* Nb₅TaC₂N₄ [No. 1], neutral niobium vacancy (V_Nb) (site 5 of 5), 24-atom simulation cell, with respect to the elemental phases: SCAN (remark: doubtful: it includes the strain energy of another functional's geometry) ΔE_f 3.3 eV
* PbGeO4 [Cmmm], neutral O vacancy (3-fold site), 24-atom cell, from the pure elements: PBE (remark: doubtful) ΔE_f 1.6 eV
* GeSi₃ [No. 12], neutral silicon vacancy (V_Si) (next to 2 Ge and 2 Si), supercell size: 32 atoms, chemical potential limit: Ge-rich: PBE (remark: doubtful: it includes the strain energy of another functional's geometry) ΔE_f 3.0 eV
* HgCsF₃ [No. 123], neutral mercury vacancy (V_Hg), -1.2% biaxial (001) strain, 30-atom supercell, elemental reference states: MACE-MPA-0 (machine-learned potential) ΔE_f 2.6 eV
* TiZrPTe2, neutral Te vacancy (next to 1 Ti and 2 Zr) in a sheet, 20-atom cell, from the pure elements: PBE ΔE_f 1.9 eV
* HfWO5 [Pmma], neutral Hf vacancy, 28-atom cell, from the pure elements: vdW-DF2 (remark: doubtful: it includes the strain energy of another functional's geometry) ΔE_f 15.1 eV
* Al₃GaN₄ [No. 156], neutral gallium-on-aluminum antisite defect (Ga_Al) (site 1 of 3), +3% biaxial (0001) strain, 32-atom supercell, elemental reference states: PBEsol ΔE_f 1.7 eV
* VTi₂HfO₈ [No. 6], neutral oxygen vacancy (Vac_O) (site 8 of 8), 24-atom simulation cell, with respect to the elemental phases: SCAN (remark: doubtful: it includes the strain energy of another functional's geometry) ΔE_f 6.3 eV
* CoNi3 [Cmmm], neutral Ni-on-Co antisite, 32-atom cell, Co-rich: PET-OMat-S (machine-learned potential) ΔE_f -0.1 eV
* AgAuCa₂Sb₄ [No. 115], neutral calcium-on-antimony antisite defect (Ca_Sb) (site 1 of 3), 32-atom simulation cell, with respect to the elemental phases: PBEsol ΔE_f -0.4 eV
* rutile GeO2 [P42/mnm], neutral Li interstitial, 24-atom cell, O-rich: rSCAN (remark: doubtful: it includes the strain energy of another functional's geometry) ΔE_f 0.9 eV
* GeSi₃O₈ [No. 65], neutral oxygen self-interstitial (Oᵢ), 24-atom simulation cell, with respect to the elemental phases: PBEsol (remark: doubtful: it includes the strain energy of another functional's geometry) ΔE_f 4.1 eV
* GST124 [No. 160], neutral antimony vacancy (V_Sb) (site 2 of 2), 28-atom simulation cell, with respect to the elemental phases: r²SCAN+rVV10 ΔE_f 0.8 eV
* Zn₂Co₃O₈ [No. 186], neutral cobalt vacancy (V_Co), 26-atom simulation cell, with respect to the elemental phases: PBEsol ΔE_f 6.4 eV
* strontium tungstate [No. 15], neutral oxygen vacancy (V_O), 24-atom simulation cell, with respect to the elemental phases: r2SCAN ΔE_f 5.7 eV
* delta′-NbN [P63/mmc], neutral N vacancy, 36-atom cell, Nb-rich: PBEsol ΔE_f 0.4 eV
* GaInSbAs [No. 156], neutral indium vacancy (V_In), 36-atom simulation cell, with respect to the elemental phases: PBE ΔE_f 2.7 eV
* hessite (silver telluride), neutral silver vacancy (V_Ag) (8-fold site), supercell size: 24 atoms, chemical potential limit: Ag-rich: optB88-vdW (remark: doubtful: it includes the strain energy of another functional's geometry) ΔE_f 0.1 eV
* monoclinic hafnium oxide [No. 14], neutral oxygen self-interstitial (Oᵢ), supercell size: 24 atoms, chemical potential limit: Hf-rich: r²SCAN+SOC (remark: doubtful: it includes the strain energy of another functional's geometry) ΔE_f 7.4 eV
* NiFeBa₄O₈ [No. 7], neutral oxygen vacancy (V_O) (site 4 of 8), 28-atom simulation cell, with respect to the elemental phases: PBEsol (remark: doubtful: it includes the strain energy of another functional's geometry) ΔE_f 1.8 eV
* InAl5N6 [Cm], neutral Al vacancy (site 4 of 5), 36-atom cell, from the pure elements: PBEsol (remark: doubtful: the cell isn't fully relaxed) ΔE_f 9.3 eV
* GaAl₃P₄ [No. 8], neutral aluminum vacancy (V_Al) (site 1 of 3), 32-atom simulation cell, with respect to the elemental phases: PBEsol ΔE_f 4.8 eV
* CrZrHfN₃ [No. 156], neutral nitrogen self-interstitial (Nᵢ), 36-atom simulation cell, with respect to the elemental phases: SevenNet-0 (machine-learned potential) ΔE_f 1.3 eV
* CuAu-I-type Ga₂AsSb, neutral gallium self-interstitial (Gaᵢ), 32-atom simulation cell, with respect to the elemental phases: MACE-MPA-0 (machine-learned potential) ΔE_f 1.5 eV